r2SCAN+rVV10 gives the reaction Sn-O + H2 → Sn-H + H-O of one molecule with one Sn-O bond in amorphous-phase ZnSnO3 (at one 1.96 Å bond picked for a low product, with the attacked Sn bonded to 5 O, and the leaving O to 1 Sn and 2 Zn at angles of 110° and 112° to the bond, at the transition state) (remark: a learned potential made the glass; other bonds change too; reducing the cations instead may be far more favourable; the attacked bond doesn't fully break) a net atomic charge on the attacked Sn (Bader) of 2.48 e, a leaving O Bader charge of -1.27 e, an AIM charge on the attacking hydrogen atom from the reactant molecule of -0.06 e and a partial charge (Bader) on the transferred H of 0.06 e.